[r2SCAN] ZrNb2WN4 in P3m1: ΔEf = -1.12 eV atom⁻¹
[HSE06] Ba3Sr2CaPd3Ag3 in C2: ΔEf = -0.46 eV atom⁻¹